First-principles data

Within r²SCAN, an O atom (bonded to 2 In and 1 Ga; to 3 In and 1 Ga without the defect; 2.34 Å from the defect) at an O vacancy holding two H (charge 0; as two H on metals; the missing O was bonded to 2 In and 1 Ga; nearest metals Ga at 1.8 Å, In at 2.3 Å, Zn at 2.8 Å, In at 2.9 Å and Zn at 3.5 Å) in amorphous InGaZnO4 generated with a cooling rate of 270 K/ps (remark: not checked against measurements; a learned potential made the glass; includes a lasting rearrangement of the glass; with the core hole its sign may differ) is found to have an initial-state O 1s binding-energy shift (relative to its element's mean in the defect-free film) of 0.25 eV and an initial-state O 1s binding-energy shift (relative to the same atom without the defect) of -0.14 eV.